Simulation summary

Calculations on tetragonal lanthanum dicarbide (biaxially strained by +2.4% in the (001) plane) with r2SCAN yield a density of states within about 0.2 eV of the Fermi level of 0.342 states/eV per atom, a mean Fermi velocity of 7.310 10⁵ m/s, a Drude plasma energy (mean over directions) of 5.528 eV, a Drude plasma energy (in the basal plane) of 4.976 eV, a Drude plasma energy (along c) of 6.491 eV and a resistivity times mean free path, ρλ (mean over directions) of 13.26 10⁻¹⁶ Ω m².